Formula & Space group & System & Functional & Remark & Result \\
\hline
orthorhombic IrSi (iridium monosilicide) & #62 & free-standing 0.62 nm diameter [100] nanowire, 12 atoms per repeat, as Ir6Si6 & DFT-r2SCAN & this method missed its lab check on elements' work functions; magnetic here, unlike the bulk, perhaps spuriously & work function 4.89 eV \\
clean Mo(110) surface & - & full inhibitor layer of diethyl disulfide (bound by Et2S2 → 2 C2H5S*), 1.54 nm² cell, 2.6 molecules per nm² & r2SCAN+rVV10 & - & work function 2.66 eV \\
C adlayer on the Al-terminated Al3Ta(110) surface & - & 1.4 nm² cell & rev-vdW-DF2 & - & φ (coverage 0.7 nm⁻²) 4.08 eV; mean Bader partial charge summed over each adsorbate, at 0.7 adsorbates per square nanometer -2.43 e \\
CH3C* on Al-terminated γ-TiAl(110) & - & 1.37 nm² cell & rev-vdW-DF2 & - & φ (coverage 0.7 nm⁻²) 4.13 eV; mean Bader partial charge summed over each adsorbate, at 0.7 adsorbates per square nanometer -1.78 e; φ (coverage 2.9 nm⁻²) 3.75 eV; mean Bader partial charge summed over each adsorbate, at 2.9 adsorbates per square nanometer -1.82 e; φ (coverage 4.4 nm⁻²) 3.62 eV; mean Bader partial charge summed over each adsorbate, at 4.4 adsorbates per square nanometer -1.79 e \\
SiCl(ads) on Co(0001) & - & 0.85 nm² cell & rev-vdW-DF2 & the program warned about an electronic state & φ (coverage 8.2 nm⁻²) 5.00 eV; mean Bader partial charge summed over each adsorbate, at 8.2 adsorbates per square nanometer 0.37 e \\
cubic NiAl (nickel monoaluminide) & #221 & free-standing 0.79 nm diameter [100] nanowire, 12 atoms per repeat, as Al6Ni6 & RPBE on rescaled r2SCAN geometries & this method missed its lab check on elements' work functions & work function 4.27 eV \\
Ru2Si & Pnma & free-standing 0.45 nm diameter [010] nanowire, 5 atoms per repeat, as Ru3Si2 & PBEsol on rescaled r2SCAN geometries & this method missed its lab check on elements' work functions & work function 4.31 eV \\
cubic RuAl (ruthenium monoaluminide) & #221 & free-standing 1.04 nm thick (100) film, 7 atomic layers, both faces Al-terminated, with 5.6 H atoms/nm² adsorbed in an ordered layer on the top face & DFT-r2SCAN & this method missed its lab check on elements' work functions & average work function of the top and bottom surfaces 4.28 eV \\
adlayer of TiCp on Si-terminated C54-TiSi2(111) & - & 1.82 nm² cell & rev-vdW-DF2 & - & φ (coverage 3.9 nm⁻²) 4.04 eV; mean Bader partial charge summed over each adsorbate, at 3.9 adsorbates per square nanometer 0.68 e \\
an adlayer of atomic H on Si-terminated Mo3Si(110) & - & 1.35 nm² cell & rev-vdW-DF2 & the surface itself rearranges; at best metastable in rev-vdW-DF2 & φ (coverage 23.6 nm⁻²) 4.72 eV; mean Bader partial charge summed over each adsorbate, at 23.6 adsorbates per square nanometer -0.45 e \\
hexagonal MoP (molybdenum monophosphide) & #187 & free-standing 0.8 nm thick (0001) film, 5 atomic layers, both faces Mo-terminated, with 5.5 F atoms/nm² adsorbed in an ordered layer on the top face & PBEsol on rescaled r2SCAN geometries & this method missed its lab check on elements' work functions & average work function of the top and bottom surfaces 4.41 eV \\
one Cu atom on free-standing graphene with a single C vacancy, at 4% biaxial tension & - & where it lands, in a periodic sheet of 71 atoms & r2SCAN+rVV10 & - & adatom-side work function 4.51 eV \\
I-adsorbed Al(110) (θ = 2.2 I/nm², initially adsorbate-free surface) & - & 0.90 nm² cell & rev-vdW-DF2//r2SCAN+rVV10 & r2SCAN+rVV10 missed its lab check on level shifts & work function 4.46 eV; work function change relative to the unmodified surface 0.20 eV \\
an adlayer of CH3O on Al-terminated θ-CuAl2(001) & - & 1.46 nm² cell & rev-vdW-DF2 & the surface itself rearranges; may be far too high, as forms that rebuild the surface were set aside & φ (coverage 9.6 nm⁻²) 1.93 eV; φ (coverage 10.9 nm⁻²) 2.39 eV; mean Bader partial charge summed over each adsorbate, at 10.9 adsorbates per square nanometer -0.91 e \\
pseudomorphically strained Ni thin film on face-centered cubic Co(111) & - & 1 monolayer & r2SCAN+rVV10 & - & work function 4.70 eV; minimum interatomic distance between the first monolayer and substrate Co 2.44 Å; QTAIM (Bader) charge per atom of the first layer -0.09 e; magnitude of the Hirshfeld spin moment per top-layer atom 0.82 μ_B; surface-layer d-band centre with respect to the Fermi level -1.91 eV \\
epitaxial Fe strained to the in-plane lattice of Pd(100) & - & 1 monolayer & r2SCAN+rVV10 & the slab's magnetism may be an artefact & work function 4.43 eV; minimum interatomic distance between the first monolayer and substrate Pd 2.61 Å; QTAIM (Bader) charge per atom of the first layer 0.36 e; magnitude of the Hirshfeld spin moment per top-layer atom 3.26 μ_B; surface-layer d-band centre with respect to the Fermi level -1.48 eV \\
epitaxial Os strained to the in-plane lattice of Fe(110) & - & 1 monolayer & r2SCAN+rVV10 & - & work function 5.52 eV; minimum interatomic distance between the first monolayer and substrate Fe 2.57 Å; QTAIM (Bader) charge per atom of the first layer -0.26 e; magnitude of the Hirshfeld spin moment per top-layer atom 0.29 μ_B; surface-layer d-band centre with respect to the Fermi level -2.06 eV \\
TaN & P-6m2 & free-standing 0.44 nm thick (11-20) film, 3 atomic layers & DFT-r2SCAN & this method missed its lab check on elements' work functions; magnetic here, unlike the bulk, perhaps spuriously & work function 4.31 eV \\
epitaxial Ru strained to the in-plane lattice of Au(100) & - & 2 monolayers & r2SCAN+rVV10 & - & work function 4.65 eV; minimum interatomic distance between the first monolayer and substrate Au 2.89 Å; QTAIM (Bader) charge per atom of the first layer 0.18 e; magnitude of the Hirshfeld spin moment per top-layer atom 0.87 μ_B; surface-layer d-band centre with respect to the Fermi level -1.44 eV \\
cubic Cu (copper) & #225 & free-standing 1.39 nm thick (110) film, 11 atomic layers & PBEsol on rescaled r2SCAN geometries & this method missed its lab check on elements' work functions & work function 4.41 eV \\
H/TiN(100) with 1.4 H atoms nm⁻² adsorbed on the originally clean surface & - & 0.71 nm² cell & rev-vdW-DF2//r2SCAN+rVV10 & - & work function 3.96 eV; work function change relative to the unmodified surface 0.77 eV \\
epitaxial Pd strained to the in-plane lattice of Ru(0001) & - & 2 monolayers & r2SCAN+rVV10 & - & work function 5.37 eV; minimum interatomic distance between the first monolayer and substrate Ru 2.73 Å; QTAIM (Bader) charge per atom of the first layer -0.05 e; magnitude of the Hirshfeld spin moment per top-layer atom 0.00 μ_B; surface-layer d-band centre with respect to the Fermi level -1.95 eV \\
pseudomorphic Au on Pt(100) & - & 1 monolayer & r2SCAN+rVV10 & - & work function 5.36 eV; minimum interatomic distance between the first monolayer and substrate Pt 2.86 Å; QTAIM (Bader) charge per atom of the first layer -0.01 e; magnitude of the Hirshfeld spin moment per top-layer atom 0.00 μ_B; surface-layer d-band centre with respect to the Fermi level -3.45 eV \\
an adlayer of NH3 on Rh(111) & - & 1.01 nm² cell & rev-vdW-DF2 & at best metastable in rev-vdW-DF2 & φ (coverage 7.9 nm⁻²) 2.38 eV; mean Bader partial charge summed over each adsorbate, at 7.9 adsorbates per square nanometer 0.00 e \\